Calculated properties

the reaction SiFI3* → SiFI2* + I* on Si-terminated hexagonal MoSi2(10-11) by harmonic transition-state theory on rev-vdW-DF2 (remark: this method missed its lab check on barriers) => lg(k_fwd/s⁻¹) at 200 °C 7.2, lg(k_fwd/s⁻¹) at 300 °C 8.2, lg(k_fwd/s⁻¹) at 400 °C 8.8, log10 of the reaction probability per incident gas molecule at 300 °C -3.6
the reaction CH2CC* → CHCC* + H* on Ru(10-11) by harmonic transition-state theory on optB88-vdW//rev-vdW-DF2 (remark: the same calculation in rev-vdW-DF2 missed its lab check on barriers) => lg(k_fwd/s⁻¹) at 200 °C 8.3, lg(k_fwd/s⁻¹) at 300 °C 9.2, lg(k_fwd/s⁻¹) at 400 °C 9.8, log10 of the reverse rate coefficient in s⁻¹ per surface site at 300 °C, for unit coverages of the reacting species 6.6
reaction Ni(dmap)2* → Ni(CH3N(CH3)CH2C(CH3)O)(dmap)* + H* on Si-terminated NiSi2(111), dmap: 1-dimethylamino-2-propoxide by harmonic transition-state theory on RPBE//rev-vdW-DF2 (remark: only an estimate, as no saddle converged) => lg(k_fwd/s⁻¹) at 200 °C 8.4, lg(k_fwd/s⁻¹) at 300 °C 9.4, lg(k_fwd/s⁻¹) at 400 °C 10.1, log10 of the reverse rate coefficient in s⁻¹ per surface site at 300 °C, for unit coverages of the reacting species -0.2, log10 of the reaction probability per incident gas molecule at 300 °C -10.3
elementary step cyclo[C(CH2CH3)(SiH2)CHCHCHCH]* → C5H4Et* + SiH2* on δ-Ni2Si(100) (Ni termination, cell axes b < a < c) by harmonic transition-state theory on r²SCAN+rVV10//rev-vdW-DF2 (remark: the same calculation in rev-vdW-DF2 missed its lab check on barriers) => lg(k_fwd/s⁻¹) at 200 °C 3.4, lg(k_fwd/s⁻¹) at 300 °C 5.2, lg(k_fwd/s⁻¹) at 400 °C 6.5, log10 of the reverse rate coefficient in s⁻¹ per surface site at 300 °C, for unit coverages of the reacting species 2.7